Simulation summary

InPt₃La₂Ge₄ [P-4m2, #115]
functional: HSEsol
DOS near E_F (about ±0.4 eV): 0.276 states/eV per atom

ZrMnIrSi [F-43m]
functional: PBEsol+DMFT
largest screened d-shell local moment in the paramagnetic phase: 0.105 Bohr magnetons
highest instantaneous on-site magnetic moment of the d electrons: 1.739 Bohr magnetons

rhombohedral Ni₃C, silicon substitutional on carbon, substituted fraction x = 1/8
functional: hybrid DFT (HSE06)
DOS near E_F (about ±0.4 eV): 0.334 states/eV per atom

Zn₃AsPO₈ [P1, #1]
functional: SevenNet-l3i5 (machine-learned potential)
G_Hill: 32.03 GPa
VRH Young's modulus: 83.16 GPa
highest zone-center phonon frequency of the computed cell: 1049 cm-1
Poisson's ratio ν_H in the Hill approximation: 0.298
polycrystalline longitudinal sound velocity: 4.995 km/s
aggregate shear-wave velocity V_S: 2.679 km/s

SnGe4 [Cm], Al substituting for Sn (site 1 of 2), 1 in 6
functional: r²SCAN+D3(BJ)
remark: doubtful: it includes the strain energy of another functional's geometry
substitutional energy: 0.06 eV

Pt3Al [P4/mbm], Sc substituting for Al, 1 in 8
functional: DFT (r2SCAN)
unit-cell parameter a: 5.520 angstrom
lattice constant c: 7.796 angstrom
average of the 10 shortest interatomic distances from the doping site: 2.789 angstrom
relative change in mean atomic volume: 0.688 %

In₃NiPd [P-3m1, #164], (11-20) facet, film 4.4 angstroms in thickness
functional: hybrid DFT (HSE06)
remark: doubtful: it includes the strain energy of another functional's geometry
γ_surf: 0.95 J m⁻²

Pd₆Ge₂S [P-62m, #189], (10-10) facet, film 12.0 angstroms in thickness
functional: DFT (PBEsol)
γ_surf: 1.45 J m⁻²

Mo₃Nb₂Ta [Cmm2, #35], (1 0 0) facet, film 9.6 angstroms in thickness
functional: DFT (r2SCAN)
mean distance to the closest neighbouring atom: 2.588 angstrom
film thickness measured between the outermost atomic centers: 8.005 angstrom
shortest interatomic distance: 2.482 angstrom

GaIn₄P₅ [I-4, #82], (1 0 0) facet, film 13.7 angstroms in thickness
functional: hybrid DFT (HSE06)
E_vac − E_CBM: 3.19 eV

Ga₄InPd₃La₂ [C222, #21], aluminum substitutional on gallium (site 1 of 3), substituted fraction x = 1/12
functional: DFT (r2SCAN)
DOS near E_F (about ±0.4 eV): 0.541 states/eV per atom

Sr₂GeO₄ [P2₁/c, #14], indium substitutional on strontium (8-fold site), substituted fraction x = 1/8
functional: hybrid DFT (HSE06)
theoretical largest eigenvalue gap in the neighborhood of the Fermi level: 2.326 eV
theoretical energy of the lowest unoccupied state relative to the highest occupied state: 0.900 eV
total spin moment per cell: 1 Bohr magnetons
largest on-site spin moment: 0.239 Bohr magnetons

Al₂Si₂O₇, (010)-oriented slab, thickness t ≈ 12 Å (ordered-cell indices), Sc substitution at the outermost Al sites
functional: DFT (r2SCAN)
E_vac − E_CBM: 1.48 eV

PdBaS₂ [Cmcm, #63], (1 1 0) facet, film 11.3 angstroms in thickness
functional: DFT (r2SCAN)
E_vac − E_CBM: 2.80 eV

NiVGe [Pnma, #62], (0 0 1) facet, film 7.0 angstroms in thickness
functional: LDA (VWN)
remark: doubtful: it includes the strain energy of another functional's geometry
γ_surf: 2.43 J m⁻²

Pu₄Sb₃P [Pm-3m, #221]
functional: DFT (PBEsol)
magnetic moment per atom: 2.50 Bohr magnetons per atom

RuPd₃La₂Ge₄ [P-4m2, #115]
functional: optB88-vdW
DOS near E_F (about ±0.4 eV): 0.502 states/eV per atom

Ba2SrLu2O5Te [I4/mmm]
functional: MACE-MPA-0 (machine-learned potential)
mean atomic volume: 20.2 A^3/atom

AlInSe₂ [P-1, #2], (1 0 0) facet, film 4.9 angstroms in thickness
functional: HISS
theoretical energy band gap: 2.21 eV

Cd4SeTe3 [Pc], As substituting for Te (site 2 of 3), 1 in 12
functional: DFT (r2SCAN)
substitutional energy: 1.57 eV

Ru₆Ti₅As [Immm, #71], (0 0 1) facet, film 6.4 angstroms in thickness
functional: r²SCAN+D3(BJ)
DOS near E_F (about ±0.2 eV): 0.721 states/eV per atom

Ag₃AuSc₂ [P4mm, #99]
functional: r²SCAN+rVV10
DOS near E_F (about ±0.4 eV): 0.368 states/eV per atom

Sn₂Co₂CuAg₃ [R-3m, #166], neutral vacancy on the cobalt sublattice, 32 atoms/cell
functional: vdW-DF-C09
remark: doubtful
total spin moment per cell: 0.854 Bohr magnetons

Ag₂CaS₂ [P-3m1, #164], (10-11) facet, film 9.5 angstroms in thickness
functional: N12-SX
theoretical energy band gap: 2.10 eV